## Ni2RhTe3 [P21/m]
HSE06 hybrid DFT results
theoretical VBM–CBM gap: 0.00 eV

## Ge1 H3 K1 [Pnma]
r2SCAN meta-GGA results
E above hull: 0.0 meV atom⁻¹
atomization energy per atom: 2.53 eV per atom
density ρ: 2.28 g/cm3

## In2 O4 Sr1 [Fd3̄m]
r2SCAN meta-GGA results
energy separation between the two highest valence bands: 0.00 eV

## C2 In1 Sb1 Zr4 [P6̄m2]
r2SCAN meta-GGA results
interband contribution to ε_2 at 0.5 eV: 62
interband contribution to ε_2 at 0.75 eV: 40
interband contribution to ε_2 at 1 eV: 33
interband contribution to ε_2 at 1.25 eV: 25
interband contribution to ε_2 at 1.5 eV: 21
interband contribution to ε_2 at 2 eV: 15

## F2 Mn3 O4 [C2/m]
r²SCAN+U results
theoretical lowest direct bandgap: 0.75 eV

## Ca1 Pd3 [R3̄m]
r2SCAN meta-GGA results
reflectivity for light of wavelength 450 nm: 51 %
reflectivity for light of wavelength 550 nm: 60 %
reflectivity for light of wavelength 633 nm: 63 %
reflectivity for light of wavelength 650 nm: 63 %

## Be1 K2 O10 Si4 [P2₁/c]
r2SCAN meta-GGA results
V/N: 13.7 Å³/atom

## As2 K2 Mo1 O9 [P2₁/c]
r2SCAN meta-GGA results
first-neighbor distance r(As–O): 1.63 Å
first-neighbor distance r(Mo–O): 1.71 Å
first-neighbor distance r(K–O): 2.61 Å

## Br2 Hg3 Te2 [I2₁3]
r²SCAN+rVV10 results
number of electrons in occupied 4p states per Br atom: 5.7
DOS-weighted average of E − E_VBM over occupied Br 4p states: -1.31 eV

## Se3 Y1 [Cmcm]
r²SCAN+rVV10 results
reflectivity for light of wavelength 450 nm: 37 %
reflectivity for light of wavelength 550 nm: 67 %
reflectivity for light of wavelength 633 nm: 69 %
reflectivity for light of wavelength 650 nm: 69 %

## Mn1 O7 P2 V1 [C2]
r²SCAN+U results
electron DOS effective mass: 0.31 m_0
electron effective density of states (Nc) at 300 K: 4.4e+18 cm^-3
E(next same-spin CB) − E(lowest CB): 1.83 eV
separation between the spin-up and spin-down conduction band minima: 0.13 eV
valence-band hole effective mass: 19 m_0
effective hole mass for density of states calculations: 14 m_0

## Ce1 F8 Fe2 [Cm]
r²SCAN+U results
m(Ce): 0.88 μB

## Ni2BiTe [Pbcm]
r2SCAN meta-GGA results
interband contribution to ε_2 at 3 eV: 14
interband contribution to ε_2 at 5 eV: 7.1

## NpPuN3 [C2/m]
r2SCAN meta-GGA results
V/N: 15.3 Å³/atom

## La1 Mg5 Pt2 [Immm]
r2SCAN meta-GGA results
interband contribution to ε_2 at 3 eV: 6.6
interband contribution to ε_2 at 5 eV: 3.8

## Cd3 O4 Yb1 [Cmmm]
r2SCAN meta-GGA results
average partial charge on ytterbium by Bader partitioning: 1.80 e
average partial charge on cadmium by Bader partitioning: 1.16 e
average partial charge on oxygen by Bader partitioning: -1.32 e